Computed values

SrHfP2 (space group R3m) was studied in r²SCAN, where its reflectivity at 450 nm equals 27 %, its reflectivity at 550 nm equals 38 %, its reflectivity at 633 nm equals 45 % and its reflectivity at 650 nm equals 46 %.